Computed values

O6Sn2TiZr (Pmm2, #25), +3% strain along [010], no Poisson relaxation by r²SCAN -> strain energy 6.896 meV atom⁻¹, uniaxial stress (+ tensile, − compressive) 5.612 GPa